GePb$_{7}$ (space group P$\bar{4}$3m) by PET-OMat-S (machine-learned potential) -> V/N 40.7 Å3/atom
WSn2S2Se4 (space group P3m1) by rev-vdW-DF2 -> V/N 23.2 Å3/atom
BaSrTi2O6 (space group Amm2) by MACE-MPA-0 (machine-learned potential) -> V/N 12.9 Å3/atom
K$_{6}$MnO$_{4}$ (space group P6$_{3}$mc) by GGA-PBEsol -> V/N 18.5 Å3/atom